crystal; space group; system; functional; remark; result
ferroelectric orthorhombic HfO2; -; Hf-site W (W(Hf)), charge -2, spin 1, about C1 symmetry, nucleus: Hf with 7 O at 2.08 to 2.27 Å, 3.78 Å from the atom with the most spin; PBEsol on HSE06 geometries; "this charge is never the stable one; the electron may be partly the host's own"; Voronoi atomic spin population ρ 0.008 electrons
H-decorated V_N near the interface of h-BN on 1L MoS2; -; 1.8 Å into the h-BN from interface 1; r2SCAN+rVV10; "one site in one model; includes a wider rearrangement of the stack; its depth differs with its charge; the same calculation in HSE06 missed its lab check"; E_t − E_V (+2/0, ML MoS2) 0.70 eV
α-cristobalite SiO2(101) slab bearing 4.9 single silanols (≡Si-OH) per square nanometer of surface; -; "band of the bend of OH bonded to Si (mixed with the Si-O stretch of OH bonded to Si; motion of the slab's own bonds; one mode per cell) at the reacting site before the step O-H* + Si(nPr)Cl3 → O-Si(nPr)Cl2* + HCl, cell area 1.6 nm²"; PBEsol; not checked against measurements; I_IR per cell (E ⊥ surface) 11 km/mol
near-interface O vacancy in HfO2/GaN(0001); -; 1.5 Å inside the a-HfO2 layer, measured from interface 2 with the N-face (000-1) of GaN, site bonded to 3 Hf atoms; HSE06; "one site in one model; the defect moves or rebonds away from this site"; "net spin moment of the cell at charge 0 0.00 μ_B; shortest distance between Hf atoms on opposite sides of the vacancy, charge state 0 2.97 Å"
antipolar orthorhombic (Pbca) HfO2 with Se on 3.12% of the anion sites; -; Hf32O62Se2 cell at its equilibrium lattice parameters; r2SCAN; not checked against measurements; energy relative to the polar orthorhombic Pca2_1 phase -20.8 meV per formula unit
amorphous oxide with a metal composition of In:Ga:Zn = 2:1:3; -; O atom (bonded to 2 In, 1 Ga and 1 Zn at 1.95 to 2.49 Å), pristine, quenched model 3; LAK on r2SCAN geometries; "such values missed their lab check; a learned potential made the glass; the sign means little, as η is near 1"; C_Q(¹⁷O) 2.85 MHz
amorphous InGaZnO4 with 6.9 OH per nm²; -; In atom (bonded to 3 N, and to O of the surface) of intact adsorbed In(NMe2)3, coverage 0.86 per nm²; r2SCAN ΔSCF on r2SCAN+rVV10 geometries; "its lab check passed, but had no case like this; one small patch, and a learned potential made the glass; the surface is metastable, as it has a lower form; its calibration, in a metal, may not carry over"; In 3d5/2 core-level binding energy (CLBE, from the surface's pre-adsorption vacuum level, aligned to one measured peak) 450.16 eV
gaseous NbHEt4⁺; -; doublet, rearranged, cation of: tetraethylhydridoniobium; ωB97X-D3(BJ); -; ZPE 7.384 eV
a single Ni adatom on Ag(111) under 1.5% of biaxial compression; -; -; RPBE; not checked against measurements; surface migration energy by the hopping mechanism, easiest direction 0.048 eV
MgZnO2 (Pmc21) with Cl on 6.25% of the O sites (2.6×10²¹ cm⁻³); -; ordered alloy, periodic array of neutral dopants, site beside 2 Mg and 2 Zn, at the undoped r2SCAN lattice, site symmetry m, no spin-orbit coupling; LAK on r2SCAN geometries; "not checked against measurements; another form is close in energy, and other methods may prefer it"; dopant scattering strength for electrons 1.88 eV from the band edge at scattering vector 0.96 Å⁻¹, as rms matrix element times cell volume 26 eV Å³
GeO2/Ge(001); -; "O atom (bonded to 2 Ge at 1.76 Å with an angle of 125°; 4.2 Å from the defect's centre; 5.0 Å into the amorphous GeO2 from the interface) at a Ge dangling bond (backed by three O) (charge -1; 3.4 Å into the amorphous GeO2 from the interface) in a stack"; PBEsol ΔSCF on HSE06 geometries; "atoms' shifts narrowly missed their lab check; one small model of the interface"; "ΔE_B(O 1s) referenced to the average line position inside the a-GeO2 layer without the defect -0.42 eV; O 1s initial-state shift with respect to the average binding energy in the interior of the amorphous GeO2 without the defect -0.27 eV; screening contribution to the O 1s binding-energy shift with respect to the average inside the a-GeO2 without the defect -0.15 eV"
the reaction Al(acac)* → Al* + acac* on Pt(111); -; acac: acetylacetonate; RPBE//rev-vdW-DF2; -; transition-state energy relative to the adsorbed reactant 3.16 eV
In(CH3O)(CH3)2 + CH3OH → In(CH3O)2(CH3) + CH4 (gas-phase protonolysis); -; -; transition-state theory with Eckart tunneling on PBE0-D3(BJ)//ωB97X-D3(BJ); the same calculation in ωB97M-V missed its lab check on rates; "log10 rate constant (cm3 molecule-1 s-1, 100 °C, high-P limit) -21.0; log10 rate constant (cm3 molecule-1 s-1, 200 °C, high-P limit) -19.8; log10 rate constant (cm3 molecule-1 s-1, 300 °C, high-P limit) -18.8; log10 rate constant (cm3 molecule-1 s-1, 400 °C, high-P limit) -18.2"
Zr; P63/mmc; Zr-site Mg at an ⟨a⟩ edge dislocation of the prismatic slip system, dislocation with 1/3⟨11-20⟩ Burgers vector on the (1-100) slip plane, line sense along [0001], supercell length 10.2 Å per defect along the line; PBEsol; -; "shortest interatomic distance to Mg at the core 2.89 Å; Löwdin charge on Mg at the dislocation core 1.14 e; distance of the lowest-energy site from the dislocation core centre 1.7 Å; excess Voronoi volume of its most stable site in the clean dislocation core -4.2 %"
cubic GaAs; -; Ga-site Cr (Cr(Ga)), charge 0, spin 3/2, about C3v symmetry, nucleus: As with 4 Ga at 2.45 Å, 6.25 Å from the atom with the most spin, mean of 3 alike; r2SCAN on HSE06 geometries; "the isotropic part lacks core polarization; in a test radical the isotropic part was over 25% off the all-electron value"; "isotropic part of the ⁷⁵As hyperfine interaction 8.49 MHz; axial component T of the As-75 hyperfine tensor (A∥ = a_iso + 2T) -0.17 MHz"
zinc blende AlN with Ga on 4.17% of the cation sites and Lu on 4.17% of the cation sites; -; stress-free, one quasi-random Al44Ga2Lu2N48 cell; r2SCAN+rVV10; -; "average effective coordination number of N 3.9; average bond distance of N to its bonded neighbors 1.901 Å"